| Compound | System | Method | Remark | Result |
|---|---|---|---|---|
| HfO2 in the polar orthorhombic Pca2_1 structure with Y replacing 3.12% and Gd replacing 3.12% of the cations, charge-balanced by vacancies on 1.56% of the O sites | zero stress, one Hf30YGdO63 special quasirandom structure (SQS) | r²SCAN | not checked against measurements | lattice constant a 5.264 Å; lattice constant b 5.047 Å; lattice constant c 5.089 Å |
| alpha-arsenic telluride | Ge-for-As substitution, at the 4i position with 6 Te nearest neighbours, average bond length 2.87 Å, with elemental reservoirs | r2SCAN+rVV10 with HSE06 band edges | not checked against measurements | formation energy with Fermi level in mid gap 0.07 eV; most stable charge with Fermi level in mid gap -1 e |
| amorphous In-Ga-Zn-O (In:Ga:Zn = 1:3:6) | O atom (bonded to 1 Ga and 3 Zn; 3.02 Å from the defect) at an O vacancy (charge +2; the missing O was bonded to 2 Ga and 2 Zn; nearest metals Zn at 2.4 Å, Ga at 2.4 Å, Zn at 2.5 Å, Ga at 3.0 Å and Zn at 3.1 Å) | LAK on r2SCAN geometries | such values missed their lab check; a learned potential made the glass | quadrupole coupling C_Q of ¹⁷O -2.89 MHz |
| free pair of neutral gallium and krypton atoms | putative electronic ground state | scalar-relativistic r2SCAN | - | highest occupied orbital energy (0.25 Å apart) -3.21 eV; highest occupied orbital energy (0.3 Å apart) -2.35 eV; highest occupied orbital energy (0.35 Å apart) -3.11 eV; highest occupied orbital energy (0.4 Å apart) -5.42 eV; highest occupied orbital energy (0.45 Å apart) -4.05 eV; highest occupied orbital energy (0.5 Å apart) -2.81 eV |
| gaseous Mo(cod)(CO)2 | name: dicarbonyl(1,5-cyclooctadiene)molybdenum | ωB97X-D3(BJ) | - | zero-point energy 5.470 eV |
| one Y atom on free-standing monolayer 1H-WS2 with one W vacancy | at its deepest site | r2SCAN+rVV10 | - | distance from the sheet's mid-plane 0.00 Å; Bader charge of Y 1.78 e; Hirshfeld moment of Y 0.07 μB; net spin moment 1 μB; shortest Y-S distance 2.61 Å; shortest Y-W distance 3.28 Å |
| amorphous Si2N2O with 1.7 NH2, 3.4 OH and 3.4 NH per nm² | etch step (*NH)2(*O)Si(OH) + H2O(g) → (*NH)(*O)Si(OH)2 + *NH2 (H2O breaking the Si-N back bond), at the Si that starts bonded to O at 1.62, O at 1.66, N at 1.70 and N at 1.73 Å, whose 1.73 Å bond breaks, 1.18 nm² cell | r2SCAN+rVV10 | one patch of a glass that a learned potential made; one site of one small amorphous model; the surface is metastable, as it has a lower form | zero-point correction to the activation barrier (from the adsorbed state) -0.05 eV; zero-point correction to the transition-state energy (relative to the separated reactants) 0.05 eV; zero-point correction to the adsorption energy before reaction 0.09 eV |
| interstitial O in a stack with an a-HfO2 dielectric, TaN(001) top and bottom electrodes and 4.8 extra O per nm² | interface #1, 2.2 Å from the electrode's outermost atomic layer, 8.0×10¹³/cm² | r²SCAN | one site in one model; only its sign was checked against measurements | shift of the electron barrier (positive if the effective work function rises) 0.13 eV |
| rutile germanium dioxide | N-for-O substitution, zero net charge, N↑ − N↓ = 1 | r²SCAN | - | on-site force constant of N (softest direction) 9.6 eV/Å²; on-site force constant of N (intermediate direction) 22.8 eV/Å²; on-site force constant of N (stiffest direction) 33.6 eV/Å² |
| an O vacancy near the interface of HfO2/SiO2 on Si0.5Ge0.5(001) strained to Si | 0.1 Å into the amorphous SiO2 from interface 1, the upper (001) face of Si0.5Ge0.5 against SiO2, at a site bonded to 2 Si | r²SCAN | one site in one model; one charge is only metastable; not converged with the cell's size; the same calculation in HSE06 missed its lab check | transition level above valence band of Si0.5Ge0.5 (0/-2) 1.59 eV; transition level above valence band of Si0.5Ge0.5 (-1/-2) 0.77 eV |
| [Zr(OH)4(H2O)2](aq) + H3PO4(aq) = [Zr(HPO4)(OH)2(H2O)3](aq) + H2O | ligand, in any protonation state: phosphate | PBE0-D3(BJ)/SMD//B3LYP-D4 with 12 explicit outer waters | not checked against measurements, and ωB97M-V/SMD's mean absolute error on binding constants is 1.8 log units | log10 of the equilibrium constant at 25 °C 7.7 |
| a-Ga2O3 | O atom (of those within 4 Å) whose 1s level changes most at an O vacancy (charge +2) | r2SCAN ΔSCF | not checked against measurements; a learned potential made the glass; without the cell's charged background, about 0.2 eV higher per unit of positive charge; some sites aren't minima in HSE06; some sites include a lasting rearrangement of the glass | core-level O 1s binding-energy shift (relative to its element's mean in the defect-free film, mean over 16 sites) 0.41 eV; core-level O 1s binding-energy shift (relative to its element's mean in the defect-free film, lowest of 16 sites) 0.00 eV; core-level O 1s binding-energy shift (relative to its element's mean in the defect-free film, highest of 16 sites) 0.80 eV |